Compound, Space group, Theory, Theoretical VBM–CBM gap [eV]
SrBe4SnO7, F-43m, HSE06, 6.02